Calculated properties

With r2SCAN+rVV10, we obtain for the (100) surface plane of stibnite-type bismuth sulphide a γ_surf of 0.30 J m⁻².